DFT results

Formula  Symmetry  Method  Result
NaSrCu2F7  C2/c  r²SCAN  enthalpy of formation -2.7 eV per atom
NaHfON  R3m  HSE06  theoretical smallest valence-to-conduction band separation at the same k-point 5.17 eV
Rh3Ru3Ni2Sc8  Pm-3m  r²SCAN  average volume per atom 16 Å³/atom
FeCoBi2O6  P4mm  r2SCAN+U  average volume per atom 13 Å³/atom
PtCs4CO3  Cm  r2SCAN+rVV10  theoretical smallest valence-to-conduction band separation at the same k-point 2.33 eV
Ag2YTe2I  R3m  HSE06  theoretical E_g 2.0 eV
Mn2Hg3S3  Cm  r2SCAN+rVV10  magnetic moment 0.0 Bohr magnetons per atom
Au2MgGd2  P4/mbm  r²SCAN  enthalpy of formation -0.8 eV per atom
Mg2VMoO6  P21/c  r²SCAN  average volume per atom 10 Å³/atom
Sn2Ni3Y  P6/mmm  r²SCAN  average volume per atom 17 Å³/atom
BiBaK  P-62m  HSE06  theoretical E_g 0.8 eV
RhTaGe  Pnma  r²SCAN  B_0 237 GPa